Calculated properties

monoclinic HfO<sub>2</sub> (P2<sub>1</sub>/c, #14), (La<sub>Hf</sub>–S<sub>O</sub>) defect complex, charge +1, on the O site with 3 Hf at 2.04 to 2.14 Å, atom: S with 1 O at 1.72 Å, 4 Hf at 2.52 to 3.31 Å and 1 La at 3.23 Å, part of the defect; r2SCAN ΔSCF (remark: such values missed their lab check, which had only other elements); core-level S 2p binding-energy shift (relative to S on O's site at charge 0): 2.99 eV; initial-state part of the S 2p shift (relative to S on O's site at charge 0): 2.96 eV; final-state (screening) part of the S 2p shift (relative to S on O's site at charge 0): 0.03 eV
a-Al<sub>2</sub>O<sub>3</sub>/1L-MoS<sub>2</sub> heterostructure, S atom (bonded to 3 Mo at 2.36 to 2.37 Å; 3.2 Å from the defect's centre; 1.4 Å into the monolayer MoS2 from the other interface) at an S vacancy (charge -2; spin moment 2 μB; 1.6 Å into the monolayer MoS2 from the interface) in a stack; HSE06 ΔSCF on HSE06+D3(BJ) geometries (remark: atoms' shifts narrowly missed their lab check; one small model of the interface; the mean of any spin-split line); core-level S 2p binding-energy shift (relative to the mean line inside the monolayer MoS2 without the defect): -1.04 eV
a-SiO<sub>2</sub>/1L-MoS<sub>2</sub> heterostructure, S atom (bonded to 3 Mo at 2.36 to 2.37 Å; 0.7 Å from the defect's centre; 1.7 Å into the monolayer MoS2 from the interface) at an S vacancy (charge -1; spin moment 1 μB; 1.5 Å into the monolayer MoS2 from the interface) in a stack; r2SCAN ΔSCF on HSE06+D3(BJ) geometries (remark: atoms' shifts narrowly missed their lab check; one small model of the interface; the mean of any spin-split line; includes a wider rearrangement of the stack; atoms move off their sites); core-level S 2p binding-energy shift (relative to the mean line inside the monolayer MoS2 without the defect): -0.40 eV
a-HfO<sub>2</sub>/1L-MoS<sub>2</sub> heterostructure, S atom (bonded to 3 Mo at 2.39 to 2.40 Å; 2.9 Å from the defect's centre; 1.5 Å into the monolayer MoS2 from the interface) at an O vacancy (charge +2; 1.1 Å into the amorphous HfO2 from the interface) in a stack; HSE06 ΔSCF on HSE06+D3(BJ) geometries (remark: atoms' shifts narrowly missed their lab check; one small model of the interface; the defect has rebonded away from its first site); core-level S 2p binding-energy shift (relative to the same atom without the defect): 0.30 eV